Simulation summary

dielectric-dependent r2SCAN hybrid on r2SCAN geometries predicts that Sn on Al's site at the threading mixed (a+c) dislocation in AlN in P63mc (Burgers vector 1/3⟨11-23⟩, line along [0001], glide plane (1-100), lowest core structure found, one defect per 10.0 Å of line) (remark: the same calculation in r2SCAN missed its lab check in Si; may not be converged with the cell's size) has a binding energy to the dislocation (positive if they attract, Fermi level at mid-gap, charge -1 at the core and +1 in the bulk) of 1.51 eV.

HSE06 on r2SCAN geometries gives P on B's site at the P core of the 30° Shockley partial in BP in F-43m (Burgers vector 1/6⟨112⟩, line along ⟨110⟩, glide plane (111), core structure: glide set, with its core atoms paired along the line, one defect per 12.8 Å of line) (remark: the same calculation in r2SCAN missed its lab check in Si) a binding energy to the dislocation (positive if they attract, Fermi level at mid-gap, charge 0 at the core and +2 in the bulk) of 0.85 eV, a binding energy to the dislocation (positive if they attract, charge +1) of 0.93 eV and a binding energy to the dislocation (positive if they attract, charge 0) of 1.79 eV.

DFT-r2SCAN gives Te on As's site at the Ga core of the Lomer edge dislocation in GaAs in F-43m (Burgers vector 1/2⟨110⟩, line along ⟨110⟩, glide plane (001), core structure: 5/7 ring, one defect per 16.0 Å of line) (remark: this method missed its lab check in Si; the clean dislocation would itself be charged; includes the potential of a charged line, which depends on the cell; the crystal between the cell's cores is strongly sheared) a binding energy to the dislocation (positive if they attract, charge +1) of 0.82 eV.

DFT-r2SCAN gives Sn substituting for In at the In core of a 90° Shockley partial in InP in F4̄3m, #216 (Burgers vector 1/6⟨112⟩, line along ⟨110⟩, glide plane (111), core structure: glide set, with the double-period reconstruction, one defect per 16.7 Å of line) (remark: this method missed its lab check in Si; includes the potential of a charged line, which depends on the cell) a binding energy to the dislocation (positive if they attract, charge +1) of 0.83 eV.

DFT-PBEsol predicts that substitutional Ti (Pt site) at the 1/2⟨110⟩ dislocation of edge character in Pt in Fm3̄m, #225 (slip vector 1/2⟨110⟩ on (111), line sense along ⟨112⟩, one defect per 9.6 Å of dislocation length) (remark: the same calculation in r2SCAN missed its lab check in other metals; only the best place tried, as it's hardly bound or is repelled) has a binding energy to the dislocation (positive if they attract) of -0.05 eV.

HSE06 on r2SCAN geometries predicts that positive (interstitial-type) Frank partial with an Pt interstitial in Si in Fd3̄m, #227 (Burgers vector 1/3⟨111⟩, line along ⟨110⟩, fault plane (111), core structure: 5/7 ring, with every atom fourfold, one defect per 15.4 Å of line) (remark: the same calculation in r2SCAN missed its lab check) has a binding energy to the dislocation (positive if they attract, charge 0) of 1.87 eV.

r2SCAN on PBEsol geometries predicts that interstitial H at the 1/2⟨111⟩ edge dislocation in Ta in Im-3m (Burgers vector 1/2⟨111⟩, line along ⟨112⟩, glide plane (110), one defect per 8.0 Å of line) (remark: this method missed its lab check) has a binding energy to the dislocation (positive if they attract) of 0.18 eV.

DFT-r2SCAN gives N on Si's site at the C core of the basal 90° Shockley partial in SiC in P63mc (4H polytype, Burgers vector 1/3⟨1-100⟩, line along ⟨11-20⟩, glide plane (0001), core structure: glide set, with the single-period reconstruction, one defect per 12.3 Å of line) (remark: this method missed its lab check in Si) a binding energy to the dislocation (positive if they attract, Fermi level 0.51 eV above the valence band) of 2.17 eV and a binding energy to the dislocation (positive if they attract, Fermi level 2.07 eV above the valence band) of 2.36 eV.

DFT-r2SCAN predicts that Si on Ga's site at the Ga core of the Lomer edge dislocation in GaP in F-43m (Burgers vector 1/2⟨110⟩, line along ⟨110⟩, glide plane (001), core structure: 5/7 ring, one defect per 15.4 Å of line) (remark: this method missed its lab check in Si; includes the potential of a charged line, which depends on the cell; the crystal between the cell's cores is strongly sheared) has a binding energy to the dislocation (positive if they attract, Fermi level 0.34 eV above the valence band) of 1.13 eV and a binding energy to the dislocation (positive if they attract, Fermi level 1.14 eV above the valence band) of 1.13 eV.

HSE06 on r2SCAN geometries gives Cu_Zn at the S core of the 30° Shockley partial dislocation in ZnS in F4̄3m, #216 (Burgers vector 1/6⟨112⟩, line along ⟨110⟩, glide plane (111), core structure: glide set, unreconstructed, one defect per 15.2 Å of line) (remark: the same calculation in r2SCAN missed its lab check in Si) a binding energy to the dislocation (positive if they attract, charge 0) of 0.37 eV.

DFT-PBEsol predicts that substitutional Pd (Nb site) at the 1/2⟨111⟩ dislocation of screw character in Nb in Im3̄m, #229 (Burgers vector b = 1/2⟨111⟩, ξ = ⟨111⟩, linear defect density of 1 per 8.5 Å) (remark: the same calculation in r2SCAN missed its lab check in other metals; only the best place tried, as it's hardly bound or is repelled) has a binding energy to the dislocation (positive if they attract) of -0.09 eV.

HSE06 on r2SCAN geometries gives the Ga vacancy at the perfect basal screw dislocation in GaN in P6₃mc, #186 (Burgers vector 1/3⟨11-20⟩, line along ⟨11-20⟩, core structure: shuffle set, in the middle of a six-membered ring, one defect per 12.7 Å of line) (remark: the same calculation in r2SCAN missed its lab check in Si; the core shifts or is rebuilt, so it depends on the defects' spacing) a binding energy to the dislocation (positive if they attract, Fermi level at mid-gap, charge 0 at the core and -1 in the bulk) of 3.59 eV, a binding energy to the dislocation (positive if they attract, charge +3) of 4.73 eV, a binding energy to the dislocation (positive if they attract, charge 0) of 3.74 eV, a binding energy to the dislocation (positive if they attract, charge -1) of 3.22 eV, a binding energy to the dislocation (positive if they attract, charge -2) of 2.58 eV and a binding energy to the dislocation (positive if they attract, charge -3) of 2.09 eV.

DFT-r2SCAN predicts that Be_Ga at the Sb core of the 30° Shockley partial dislocation in GaSb in F4̄3m, #216 (Burgers vector 1/6⟨112⟩, line along ⟨110⟩, glide plane (111), core structure: glide set, with its core atoms paired along the line, one defect per 17.3 Å of line) (remark: this method missed its lab check in Si; includes the potential of a charged line, which depends on the cell) has a binding energy to the dislocation (positive if they attract, Fermi level 0.09 eV above the valence band) of 0.18 eV and a binding energy to the dislocation (positive if they attract, Fermi level 0.36 eV above the valence band) of 0.18 eV.

HSE06 on r2SCAN geometries gives platinum replacing germanium at the Shockley partial of 30° character in Ge in Fd3̄m, #227 (Burgers vector 1/6⟨112⟩, line along ⟨110⟩, glide plane (111), core structure: glide set, with its core atoms paired along the line, one defect per 16.1 Å of line) (remark: the same calculation in r2SCAN missed its lab check in Si; an electronic state is unsure) a binding energy to the dislocation (positive if they attract, Fermi level 0.11 eV above the valence band) of 1.02 eV and a binding energy to the dislocation (positive if they attract, Fermi level 0.61 eV above the valence band) of 1.36 eV.

HSE06 on r2SCAN geometries gives Au_Al at the Sb core of the 30° Shockley partial dislocation in AlSb in F4̄3m, #216 (Burgers vector 1/6⟨112⟩, line along ⟨110⟩, glide plane (111), core structure: glide set, with its core atoms paired along the line, one defect per 17.5 Å of line) (remark: the same calculation in r2SCAN missed its lab check in Si; includes the potential of a charged line, which depends on the cell) a binding energy to the dislocation (positive if they attract, Fermi level 0.14 eV above the valence band) of 1.13 eV and a binding energy to the dislocation (positive if they attract, Fermi level 1.01 eV above the valence band) of 0.71 eV.

HSE06 on r2SCAN geometries gives V_Zn at the c-type threading screw dislocation in ZnO in P6₃mc, #186 (b = [0001], line direction [0001], lowest-energy core found, one defect every 10.4 Å along the line) (remark: the same calculation in r2SCAN missed its lab check in Si) a binding energy to the dislocation (positive if they attract, Fermi level 0.39 eV above the valence band) of 5.97 eV and a binding energy to the dislocation (positive if they attract, Fermi level 2.42 eV above the valence band) of 1.99 eV.

DFT-r2SCAN predicts that N substituting for Te at the Te core of a 30° Shockley partial in CdTe in F4̄3m, #216 (1/6⟨112⟩ Burgers vector, ⟨110⟩ line direction, (111) glide plane, lowest-energy core among those tried, defects 18.5 Å apart along the line) (remark: this method missed its lab check in Si; includes the potential of a charged line, which depends on the cell) has a binding energy to the dislocation (positive if they attract, Fermi level 0.51 eV above the valence band) of 0.53 eV and a binding energy to the dislocation (positive if they attract, Fermi level 1.12 eV above the valence band) of -0.11 eV.

HSE06 on r2SCAN geometries gives Mg on Al's site at the Al core of the 30° Shockley partial in AlP in F-43m (Burgers vector 1/6⟨112⟩, line along ⟨110⟩, glide plane (111), core structure: glide set, with its core atoms paired along the line, one defect per 15.5 Å of line) (remark: the same calculation in r2SCAN missed its lab check in Si; includes the potential of a charged line, which depends on the cell) a binding energy to the dislocation (positive if they attract, Fermi level 55% of the way up the gap, charge +1 at the core and -1 in the bulk) of 1.08 eV and a binding energy to the dislocation (positive if they attract, charge -1) of 0.18 eV.

dielectric-dependent r2SCAN hybrid on r2SCAN geometries predicts that O_i at the B-terminated core of the 90° Shockley partial in BAs in F4̄3m, #216 (Burgers vector 1/6⟨112⟩, line along ⟨110⟩, glide plane (111), core structure: glide set, with the double-period reconstruction, one defect per 13.5 Å of line) (remark: the same calculation in r2SCAN missed its lab check in Si) has a binding energy to the dislocation (positive if they attract, charge 0) of 2.38 eV.

HSE06 on r2SCAN geometries gives substitutional B on the C site at a perfect 60° dislocation in C in Fd3̄m, #227 (Burgers vector 1/2⟨110⟩, line along ⟨110⟩, glide plane (111), core structure: glide set, with a 5/7 ring and its core atoms paired along the line, one defect per 10.1 Å of line) (remark: the same calculation in r2SCAN missed its lab check in Si) a binding energy to the dislocation (positive if they attract, Fermi level 0.05 eV above the valence band) of 1.43 eV and a binding energy to the dislocation (positive if they attract, Fermi level 4.3 eV above the valence band) of 1.43 eV.

DFT-PBEsol predicts that Y on W's site at the 1/2⟨111⟩ 71° mixed dislocation in W in Im-3m (Burgers vector 1/2⟨111⟩, line along ⟨111⟩, glide plane (110), one defect per 8.2 Å of line) (remark: the same calculation in r2SCAN missed its lab check) has a binding energy to the dislocation (positive if they attract) of 1.64 eV.

HSE06 on r2SCAN geometries gives Mn substituting for Al at the Al core of a 30° Shockley partial in AlAs in F4̄3m, #216 (Burgers vector 1/6⟨112⟩, line along ⟨110⟩, glide plane (111), core structure: glide set, with its core atoms paired along the line, one defect per 16.1 Å of line) (remark: the same calculation in r2SCAN missed its lab check in Si; includes the potential of a charged line, which depends on the cell) a binding energy to the dislocation (positive if they attract, Fermi level at mid-gap, charge +1 at the core and -1 in the bulk) of 0.62 eV, a binding energy to the dislocation (positive if they attract, charge +1) of 2.34 eV and a binding energy to the dislocation (positive if they attract, charge -1) of 0.07 eV.